Computed values

According to DFT (r2SCAN), a slab model of the (010) surface of CaO<sub>3</sub> (about 9 Å thick) has an ionization potential of 5.32 eV.
At the SOGGA level, a (100)-oriented surface of Cs<sub>2</sub>AgCuBr<sub>6</sub> (I4/mmm) (3.7 Å film) shows an ionization potential of 5.80 eV.
According to PBEsol+D3(BJ), a (100)-oriented surface of β-KBH<sub>4</sub> (11.6 Å film) has an ionization potential of 6.35 eV.
At the r2SCAN+D3(BJ) level, a freestanding sheet of HfSn<sub>2</sub>PtSe<sub>8</sub> (Cm) (2 layers) shows an ionization potential of 5.95 eV.
According to hybrid DFT (HSE06), the (010) surface of WVO4 (Pbcn) (16.6 Å film) (remark: not the ground state; doubtful: the cells may be in different spin or electronic states, so their differences needn't come from the stated change) has an ionization potential of 5.84 eV.
According to DFT (PBEsol), the (100) surface of MgZn2S3 (I-4m2) (3.8 Å film) has an ionization potential of 6.28 eV.
According to PBEsol+D3(BJ), the (010) surface of Ag2Se (Pnma) (4.8 Å film) has an ionization potential of 5.53 eV.
According to MS0, a freestanding sheet of CaSn<sub>2</sub>O<sub>3</sub> (Pnma) (1 layer) has an ionization potential of 5.06 eV.
At the hybrid DFT (HSE06) level, the (11-20) surface of PdNiF6 (R-3) (9.8 Å film) shows an ionization potential of 9.94 eV.
At the DFT (PBEsol) level, a freestanding sheet of WMoS<sub>3</sub>Se (remark: doubtful) shows an ionization potential of 5.89 eV.
At the hybrid DFT (HSE06) level, the (11-20) surface of Rb4SSe (R-3m) (11.0 Å film) shows an ionization potential of 3.76 eV.
According to mBEEF, a (11-20)-oriented surface of KHS (R3m) (4.9 Å film) has an ionization potential of 5.42 eV.
At the DFT (r2SCAN) level, the (010) surface of MgHg2Te3 (Cc) (6.9 Å film) shows an ionization potential of 5.25 eV.
According to HSE06@PBE, a freestanding sheet of SnGeSeTe (Pm) (1 layer) (remark: doubtful) has an ionization potential of 4.14 eV.
At the HSE06+D3(BJ) level, a freestanding sheet of LuScS<sub>2</sub>Br<sub>2</sub> (Pmm2) (1 layer) shows an ionization potential of 7.44 eV.
At the r2SCAN+D3(BJ) level, the (010) surface of BaPdCl4 (Pbcn) (12.4 Å film) shows an ionization potential of 5.79 eV.